Simulation summary

Task: estimate the r2SCAN result for monoclinic La5YP2As4 [C2/m].
Answer: mean distance from La to its 6 nearest neighbours 3.060 Å and mean distance from Y to its 6 nearest neighbours 2.987 Å

Q: What does r2SCAN give for monoclinic La3ScLu4S12 [Pm]?
A: The mean distance from La to its 6 nearest neighbours is 2.956 Å and the mean distance from Sc to its 6 nearest neighbours is 2.724 Å.

Q: What does HSE06 give for triclinic La5InSc2O12 [P1]?
A: The mean distance from La to its 6 nearest neighbours is 2.421 Å.

Q: What does r2SCAN give for monoclinic La3LuTe2SeS [Pm]?
A: The mean distance from La to its 6 nearest neighbours is 3.120 Å and the mean distance from Lu to its 6 nearest neighbours is 2.957 Å.